DFT results

hexagonal RuCo$_3$Lu$_2$ (P6$_3$/mmc, hexagonal), spin polarisation off by r2SCAN -> bulk modulus 169 GPa
triclinic W$_2$TiO$_6$ (P$\bar{1}$, triclinic) by r2SCAN+U -> bulk modulus 225 GPa